Calculated properties

Calculations on Cs2SrSn2Se3S [Cm] with DFT-LDA (remark: doubtful: it includes the strain energy of another functional's geometry) yield an E_mix (ref. Cs2SrSn2Se4 and Cs2SrSn2S4, both C2/m) of 3.430 meV per atom.